First-principles data

compound & space group & case & functional & result & expt. \\
\hline
W$_3$Mo$_3$Si$_2$ & No. 148 & (2,2) superlattice & PET-OMat-S (machine-learned potential) & G$_H$ 144.3 GPa; E$_{Hill}$ 365.8 GPa; Poisson's ratio (Voigt–Reuss–Hill average) 0.268; longitudinal wave velocity of the polycrystalline aggregate 6.051 km s⁻¹; polycrystalline shear wave velocity 3.407 km s⁻¹; Debye temperature Θ$_D$ from the average sound velocity 458.1 K & - \\
Ga$_2$Al$_2$Se$_3$STe$_2$ & No. 6 & (2,2) superlattice & SevenNet-l3i5 (machine-learned potential) & G$_H$ 11.81 GPa; E$_{Hill}$ 30.35 GPa; Poisson's ratio (Voigt–Reuss–Hill average) 0.285; longitudinal wave velocity of the polycrystalline aggregate 3.111 km s⁻¹; polycrystalline shear wave velocity 1.707 km s⁻¹; Debye temperature Θ$_D$ from the average sound velocity 183.6 K & - \\
AuPdV & No. 47 & (1,1) superlattice & SevenNet-l3i5 (machine-learned potential) & G$_H$ 31.41 GPa; E$_{Hill}$ 88.79 GPa; Poisson's ratio (Voigt–Reuss–Hill average) 0.413; longitudinal wave velocity of the polycrystalline aggregate 4.103 km s⁻¹; polycrystalline shear wave velocity 1.576 km s⁻¹; Debye temperature Θ$_D$ from the average sound velocity 213.4 K & - \\
Bi$_2$Pt$_4$CaBaSb$_2$ & No. 11 & (2,2) superlattice & PET-MAD-S 1.6 (machine-learned potential) & G$_H$ 24.49 GPa; E$_{Hill}$ 66.87 GPa; Poisson's ratio (Voigt–Reuss–Hill average) 0.365; longitudinal wave velocity of the polycrystalline aggregate 3.247 km s⁻¹; polycrystalline shear wave velocity 1.496 km s⁻¹; Debye temperature Θ$_D$ from the average sound velocity 172.6 K & - \\
Co2Cu2NiAg & Amm2 & 1 + 1 superlattice & EAM (force field) & G$_H$ 39.64 GPa; E$_{Hill}$ 107.7 GPa; highest zone-center phonon frequency of the computed cell 263.2 cm⁻¹; Poisson's ratio (Voigt–Reuss–Hill average) 0.359; longitudinal wave velocity of the polycrystalline aggregate 4.450 km s⁻¹; polycrystalline shear wave velocity 2.089 km s⁻¹ & - \\
Co$_2$MoCrTi$_4$ & No. 123 & (1,1) superlattice & MACE-MPA-0 (machine-learned potential) & G$_H$ 51.77 GPa; E$_{Hill}$ 140.5 GPa; elastic stiffness constant C$_{11}$ 232.0 GPa; elastic stiffness constant C$_{12}$ 150.4 GPa; elastic stiffness constant C$_{13}$ 113.8 GPa; elastic stiffness constant C$_{33}$ 250.1 GPa & - \\
hcp Ag & P63/mmc & - & EAM (force field) & G$_H$ 30.09 GPa; E$_{Hill}$ 82.39 GPa; elastic stiffness constant C$_{11}$ 152.6 GPa; elastic stiffness constant C$_{12}$ 92.89 GPa; elastic stiffness constant C$_{13}$ 68.86 GPa; elastic stiffness constant C$_{33}$ 178.0 GPa & Ag (Fm-3m): shear modulus 27 GPa, Young's modulus 83 GPa (bulk reference value) \\
Al$_4$CuCoTi$_4$ & No. 99 & (2,2) superlattice & MACE-MPA-0 (machine-learned potential) & G$_H$ 69.57 GPa; E$_{Hill}$ 178.1 GPa; Poisson's ratio (Voigt–Reuss–Hill average) 0.280; longitudinal wave velocity of the polycrystalline aggregate 6.964 km s⁻¹; polycrystalline shear wave velocity 3.852 km s⁻¹; Debye temperature Θ$_D$ from the average sound velocity 518.8 K & - \\
Cd2ZnHgS4 & Pc & 2 + 2 superlattice & Stillinger-Weber (force field) & G$_H$ 32.27 GPa; E$_{Hill}$ 83.22 GPa; Poisson's ratio (Voigt–Reuss–Hill average) 0.289; longitudinal wave velocity of the polycrystalline aggregate 4.468 km s⁻¹; polycrystalline shear wave velocity 2.433 km s⁻¹; Debye temperature Θ$_D$ from the average sound velocity 281.8 K & - \\
IrCoNb$_2$Si$_2$ & No. 115 & (1,1) superlattice & PET-OMat-S (machine-learned potential) & G$_H$ 92.10 GPa; E$_{Hill}$ 237.1 GPa; Poisson's ratio (Voigt–Reuss–Hill average) 0.287; longitudinal wave velocity of the polycrystalline aggregate 6.075 km s⁻¹; polycrystalline shear wave velocity 3.320 km s⁻¹; Debye temperature Θ$_D$ from the average sound velocity 434.4 K & - \\
MgSnSbAs & Cc & - & PET-MAD-S 1.6+D3(BJ) (machine-learned potential) & G$_H$ 18.61 GPa; E$_{Hill}$ 49.22 GPa; highest zone-center phonon frequency of the computed cell 297.5 cm⁻¹; Poisson's ratio (Voigt–Reuss–Hill average) 0.322; longitudinal wave velocity of the polycrystalline aggregate 3.919 km s⁻¹; polycrystalline shear wave velocity 2.008 km s⁻¹ & - \\
Fr2ZnCdAs2 & P-6m2 & 1 + 1 superlattice & PET-MAD-S 1.6 (machine-learned potential) & G$_H$ 16.09 GPa; E$_{Hill}$ 41.02 GPa; elastic stiffness constant C$_{11}$ 69.80 GPa; elastic stiffness constant C$_{12}$ 26.61 GPa; elastic stiffness constant C$_{13}$ 10.87 GPa; elastic stiffness constant C$_{33}$ 46.74 GPa & - \\
ZnGaPO & Pmc21 & - & MACE-MPA-0 (machine-learned potential) & G$_H$ 34.35 GPa; E$_{Hill}$ 92.08 GPa; highest zone-center phonon frequency of the computed cell 397.2 cm⁻¹; Poisson's ratio (Voigt–Reuss–Hill average) 0.340; longitudinal wave velocity of the polycrystalline aggregate 5.502 km s⁻¹; polycrystalline shear wave velocity 2.708 km s⁻¹ & - \\
In$_2$NaKAs$_2$ & No. 11 & (2,2) superlattice & SevenNet-0 (machine-learned potential) & G$_H$ 8.89 GPa; E$_{Hill}$ 23.26 GPa; Poisson's ratio (Voigt–Reuss–Hill average) 0.308; longitudinal wave velocity of the polycrystalline aggregate 2.817 km s⁻¹; polycrystalline shear wave velocity 1.484 km s⁻¹; Debye temperature Θ$_D$ from the average sound velocity 158.5 K & - \\
Ag$_2$YbLiSb$_2$ & No. 164 & - & PET-OMat-S (machine-learned potential) & G$_H$ 18.44 GPa; E$_{Hill}$ 50.35 GPa; elastic stiffness constant C$_{11}$ 114.2 GPa; elastic stiffness constant C$_{12}$ 45.24 GPa; elastic stiffness constant C$_{13}$ 40.05 GPa; elastic stiffness constant C$_{33}$ 86.63 GPa & - \\
PbSn$_2$GaIr$_4$ & No. 187 & (1,1) superlattice & PET-OMat-S (machine-learned potential) & G$_H$ 48.49 GPa; E$_{Hill}$ 131.0 GPa; elastic stiffness constant C$_{11}$ 174.6 GPa; elastic stiffness constant C$_{12}$ 126.2 GPa; elastic stiffness constant C$_{13}$ 114.5 GPa; elastic stiffness constant C$_{33}$ 271.4 GPa & - \\